Simulation summary

crystal	symmetry	system	method	remark	E_vac − EF [eV]
(1 0 0)-oriented FeCoPt surface	I4mm	5.3 Å thick	MS0	-	4.76
(1 1 0)-oriented CrFeCoGa surface	F-43m	4.0 Å thick	DFT-r2SCAN	doubtful	4.54
(0001)-oriented MgGa2 surface	P63/mmc	6.8 Å thick	DFT-r2SCAN	doubtful: the cells may differ in a second way, such as a distortion that only some of them made, so their differences needn't come from the stated change	3.83
(1 1 0)-oriented Zr2TiNbN4 surface	P4mm	6.7 Å thick	DFT-PBEsol	-	2.59
(0 0 1)-oriented V3Cu2 surface	I4/mmm	13.7 Å thick	BLYP	-	3.91
SnTe3	P4/nmm	(101) surface, 8.3 Å film	DFT-HSE06	-	4.73
(0001)-oriented Nb3W surface	R-3m	5.6 Å thick	HISS	-	3.52
(1 0 0)-oriented Co2PtNi3Al6 surface	P2/m	6.1 Å thick	DFT-HSE06	-	4.79
(0 0 1)-oriented Y6AuAg5 surface	P2/m	15.2 Å thick	DFT-r2SCAN	-	3.39
(1 0 1)-oriented CaV2Ga4 surface	I4/mmm	12.1 Å thick	DFT-PBEsol	-	4.59
(1 1 0)-oriented ordered LaIn0.5Ga0.5 surface	Fm-3m	8.1 Å thick	rev-vdW-DF2	-	3.54
FeTa2S6	C2/m	free-standing 2D crystal, 2 monolayers	r2SCAN+rVV10	doubtful	5.53
PtSi (platinum silicide)	-	slab cut parallel to the (110) plane, around 8 Å in thickness	DFT-r2SCAN	-	4.84
TiAgAl2	P4mm	(110) surface, 8.4 Å film	DFT (LDA)	-	4.27
(0 1 0)-oriented Na2PtS2 surface	Immm	16.5 Å thick	DFT (LDA)	doubtful	4.93
HfCo4Ge6	I-42m	(100) surface, 9.2 Å film	DFT-PBEsol	-	4.56